formula & space group & system & functional & remark & result \\
\hline
CsClF₂ & R3̄m & neutral vacant Cl site (Va_{Cl}), simulation box of 32 atoms & PBEsol & - & net spin moment of the cell 1 μB; largest spin moment on one atom 0.171 μB \\
Ga₄N₃P & I4̄2m & neutral vacant N site (Va_{N}) (site 2 of 2), simulation box of 32 atoms & r2SCAN & doubtful: the moment doesn't fit the electron count, so bands are partly filled on this k-mesh & net spin moment of the cell 0.851 μB; largest spin moment on one atom 0.067 μB \\
Hf₃Cr₂C₂N₃ & R3m & P incorporated on the N sublattice (P_{N}) (site 1 of 3), 1 of 12 replaced & PBEsol & doubtful & net spin moment of the cell 14.05 μB \\
K₂B₂S₇ & P1̄ & neutral vacant K site (Va_{K}), simulation box of 44 atoms & PBEsol & doubtful: it relaxed to a cell whose proportions differ from the given one's by over 8% & net spin moment of the cell 0.821 μB; largest spin moment on one atom 0.042 μB \\
Rb2CaBr4 & C2/m & Te substituting for Br (next to 2 Ca), 1 in 20 & BEEF-vdW & - & net spin moment of the cell 1.01 μB; largest spin moment on one atom 0.426 μB \\
SiC2N4 & Pn-3m & Rh substituting for Si, 1 in 8 & r2SCAN+D3(BJ)-ATM & - & net spin moment of the cell 1 μB; largest spin moment on one atom 0.673 μB \\
KBiS2 & P-3m1 & neutral Bi vacancy, 36-atom cell & HSE06 & doubtful & net spin moment of the cell 3 μB \\
Cd2Ge2PAs3 & C2 & Si substituting for As (site 1 of 2), 1 in 12 & LDA & doubtful: the moment doesn't fit the electron count, so bands are partly filled on this k-mesh & net spin moment of the cell 0.672 μB; largest spin moment on one atom 0.087 μB \\
GaAl₅N₆ & Amm2 & neutral vacant N site (Va_{N}) (site 5 of 6), simulation box of 48 atoms & LDA & - & net spin moment of the cell 1 μB; largest spin moment on one atom 0.310 μB \\
Zr₂Co₁₂Si₇ & P6̄ & Sb incorporated on the Si sublattice (Sb_{Si}) (site 1 of 3), 1 of 14 replaced & LDA & doubtful: the moment doesn't fit the electron count, so bands are partly filled on this k-mesh & net spin moment of the cell 0.676 μB; largest spin moment on one atom 0.071 μB \\
MgLa₂TiO₆ & P2₁/c & Eu incorporated on the La sublattice (Eu_{La}), 1 of 8 replaced & PBEsol & - & net spin moment of the cell 6 μB; largest spin moment on one atom 6.075 μB \\
CoPtNi₂ & I4̄m2 & neutral N interstitial (Nᵢ), simulation box of 32 atoms & OFR2 & doubtful & net spin moment of the cell 25.85 μB \\
Ac₂ZnMnO₆ & C2/m & neutral vacant O site (Va_{O}) (site 1 of 2), simulation box of 30 atoms & r2SCAN+rVV10 & - & net spin moment of the cell 9 μB; largest spin moment on one atom 3.087 μB \\
MgVO₃ & Cmcm & Sb incorporated on the vanadium sublattice (Sb_{V}), 1 of 6 replaced & r2SCAN & - & net spin moment of the cell 4 μB; largest spin moment on one atom 0.799 μB \\
CsAlCl₄ & Pnma & neutral vacant Al site (Va_{Al}), simulation box of 24 atoms & r2SCAN+D3(BJ)-ATM & - & net spin moment of the cell 1 μB; largest spin moment on one atom 0.449 μB \\
Ca₂LaNbO₆ & Pc & Mo incorporated on the Nb sublattice (Mo_{Nb}), 1 of 4 replaced & r2SCAN & - & net spin moment of the cell 1 μB \\
TiO₂ & P3₁21 & Cl incorporated on the O sublattice (Cl_{O}), 1 of 18 replaced & r2SCAN & - & net spin moment of the cell 0.990 μB; largest spin moment on one atom 0.323 μB \\
CaTiGe₂O₇ & C2 & P incorporated on the O sublattice (P_{O}) (site 2 of 4), 1 of 21 replaced & r2SCAN+D3(BJ)-ATM & - & net spin moment of the cell 1 μB; largest spin moment on one atom 0.383 μB \\
CdZnI₄ & P4̄m2 & Ga incorporated on the Zn sublattice (Ga_{Zn}), 1 of 4 replaced & rVV10 & doubtful & net spin moment of the cell 0.101 μB; largest spin moment on one atom 0.025 μB \\
TiSi₃O₈ & C2 & neutral vacant Si site (Va_{Si}) (site 1 of 2), simulation box of 24 atoms & Hartree-Fock & - & net spin moment of the cell 2 μB; largest spin moment on one atom 0.788 μB \\
CuMnBr₆ & C2/m & neutral vacant Br site (Va_{Br}) (site 2 of 2), simulation box of 24 atoms & HSE06 & doubtful & net spin moment of the cell 9 μB; largest spin moment on one atom 3.981 μB \\
MgZnS₂ & P4̄m2 & Ga incorporated on the Zn sublattice (Ga_{Zn}), 1 of 8 replaced & r2SCAN & - & net spin moment of the cell 1 μB; largest spin moment on one atom 0.273 μB \\
tetragonal SiS₂ & I4̄2d & Cu incorporated on the Si sublattice (Cu_{Si}), 1 of 8 replaced & r2SCAN & - & net spin moment of the cell 1.003 μB; largest spin moment on one atom 0.161 μB \\
Ni3V2O8 & Cmce & Zr substituting for V, 1 in 4 & r2SCAN & - & net spin moment of the cell 11 μB; largest spin moment on one atom 1.631 μB \\